Computed values

According to DFT (r2SCAN), LaZr7Si4 (space group Imma) (far pair) has a d_min(La–La) of 5.165 Å.